Computed values

Q: What does r2SCAN give for the hexagonal Co3LaPt2(21-30) surface [P6/mmm, No. 191]?
A: The surface energy is 1.52 J/m².

Task: estimate the r2SCAN+rVV10 result for the (010) surface of Ag2GeTe3 [Cc].
Answer: surface energy 0.47 J/m²

Task: estimate the r2SCAN result for the MnP-type PW(210) surface [Pnma, No. 62].
Answer: surface energy 1.77 J/m²

Q: What does r2SCAN give for the tetragonal AlNi5Si(211) surface [P4/mmm, No. 123]?
A: The surface energy is 2.28 J/m².

Task: estimate the r2SCAN result for the cubic NiOsTa6(110) surface [Pm-3, No. 200] (nonmagnetic calculation).
Answer: surface energy 3.21 J/m²

Task: estimate the r2SCAN result for the trigonal As2DyLi3(01-11) surface [P-3m1, No. 164].
Answer: surface energy 0.68 J/m²

Task: estimate the r2SCAN result for the triclinic AuBi8O48Sc7Sr16(110) surface [P-1, No. 2] (remark: may be polar).
Answer: surface energy 1.12 J/m²

Task: estimate the r2SCAN result for the orthorhombic Cd2O4Si(010) surface [Fddd, No. 70].
Answer: surface energy 0.96 J/m²